Simulation summary

BaSr$_{2}$Sn$_{3}$O$_{9}$ in P4/mmm, no. 123, +1.6% biaxial strain parallel to (001) by rigid-ion Morse (force field) → strain-induced change in total energy 6.448 meV atom⁻¹, average in-plane normal stress (+ tensile, − compressive) 4.574 GPa
PbBe$_{2}$Ge$_{2}$ in P4/nmm, no. 129, uniaxial strain ∥ [100]: +4.5%, transverse dimensions constant by DFT (LDA) → strain-induced change in total energy 10.12 meV atom⁻¹, uniaxial stress (tension positive) 4.140 GPa
InN in F-43m, +2% uniaxial strain along [111] by PET-OMat-S (machine-learned potential) → strain-induced change in total energy 3.887 meV atom⁻¹, uniaxial stress (tension positive) 3.925 GPa
WMo$_{2}$ in Fmmm, no. 69, +2% (100) biaxial strain, out-of-plane dimension fixed by EAM (force field) → strain-induced change in total energy 24.90 meV atom⁻¹, average in-plane normal stress (+ tensile, − compressive) 12.06 GPa
ordered Sn$_{0.5}$Ge$_{0.5}$Se in R$\bar{3}$m, no. 166, +1.5% biaxial strain parallel to (11$\bar{2}$0) by DFT (PBE) → strain-induced change in total energy 3.538 meV atom⁻¹, average in-plane normal stress (+ tensile, − compressive) 1.561 GPa
CrMn$_{2}$GaN in P4/mmm, no. 123, -3% biaxial strain parallel to (001) by DFT (LDA) (remark: doubtful) → strain-induced change in total energy 38.00 meV atom⁻¹
ordered Mo$_{0.25}$W$_{0.75}$ in Fm$\bar{3}$m, no. 225, +1% biaxial strain parallel to (001) by optB88-vdW → strain-induced change in total energy 5.337 meV atom⁻¹, average in-plane normal stress (+ tensile, − compressive) 5.261 GPa
brookite (titanium dioxide), +1.2% biaxial strain parallel to (001) by DFT (PBEsol) → strain-induced change in total energy 2.698 meV atom⁻¹, average in-plane normal stress (+ tensile, − compressive) 3.693 GPa
ordered AlAs$_{0.5}$Sb$_{0.5}$ in R3m, no. 160, +1.6% biaxial strain parallel to (10$\bar{1}$0) by MACE-MPA-0+D3(BJ) (machine-learned potential) → strain-induced change in total energy 4.676 meV atom⁻¹, average in-plane normal stress (+ tensile, − compressive) 1.806 GPa
wurtzite indium phosphide in P6$_{3}$mc, no. 186, uniaxial strain ∥ [0001]: +4.5%, transverse dimensions constant by DFT (PBE) → strain-induced change in total energy 18.03 meV atom⁻¹, uniaxial stress (tension positive) 4.838 GPa
ZrNbTi$_{2}$O$_{8}$ in C222, no. 21, +0.8% biaxial strain parallel to (010) by DFT (PBE) → strain-induced change in total energy 1.137 meV atom⁻¹, average in-plane normal stress (+ tensile, − compressive) 1.963 GPa
BaSrHfTiO$_{6}$ in F$\bar{4}$3m, no. 216, -2.25% biaxial strain parallel to (001) by MACE-MPA-0 (machine-learned potential) → strain-induced change in total energy 15.53 meV atom⁻¹, average in-plane normal stress (+ tensile, − compressive) -8.561 GPa
BiSbSeTe$_{2}$ in Cm, no. 8, +2% (001) biaxial strain, out-of-plane dimension fixed by PET-MAD-S 1.6+D3(BJ) (machine-learned potential) → strain-induced change in total energy 4.797 meV atom⁻¹, average in-plane normal stress (+ tensile, − compressive) 1.124 GPa
tellurium-I, -1.5% biaxial strain parallel to (10$\bar{1}$0) by PBE+D3(BJ) → strain-induced change in total energy 3.465 meV atom⁻¹, average in-plane normal stress (+ tensile, − compressive) -1.070 GPa
SnSi$_{2}$CGe$_{2}$ in P3m1, no. 156, uniaxial [0001] strain of -2% by PET-OMat-S (machine-learned potential) → strain-induced change in total energy 2.938 meV atom⁻¹, uniaxial stress (tension positive) -2.476 GPa
Co$_{2}$Pd$_{2}$Mn in R3m, no. 160, +2.4% (0001) biaxial strain, out-of-plane dimension fixed by PET-OMat-S (machine-learned potential) → strain-induced change in total energy 14.71 meV atom⁻¹, average in-plane normal stress (+ tensile, − compressive) 7.063 GPa